First-principles data

Ag$_4$S$_2$F (Cmcm) by r2SCAN -> interband ε2 (0.5 eV) 0.79, interband ε2 (0.75 eV) 8.0, interband ε2 (1 eV) 5.4, interband ε2 (1.25 eV) 5.0, interband ε2 (1.5 eV) 8.6, interband ε2 (2 eV) 1.5